Ga2SeS [Cm], -1% uniaxial strain along [100] by r2SCAN+D3(BJ) => strain energy 0.375 meV atom⁻¹, longitudinal stress in uniaxial tension (+) or compression (−) -0.687 GPa
FeAlSn [I4mm], +0.75% biaxial strain in the (001) plane by LAK (remark: doubtful: the cells may be in different spin or electronic states, so their differences needn't come from the stated change) => strain energy -7.680 meV atom⁻¹
MnLaSbO6 [P312], -1% biaxial strain in the (0001) plane by PET-OMat-S (machine-learned potential) => strain energy 2.255 meV atom⁻¹, mean in-plane normal stress in the tension-positive convention -2.691 GPa
SnRh2Ba [P63/mmc], -3% biaxial strain in the (10-10) plane, other dimensions held by hybrid DFT (HSE06) => strain energy 18.89 meV atom⁻¹, mean in-plane normal stress in the tension-positive convention -4.448 GPa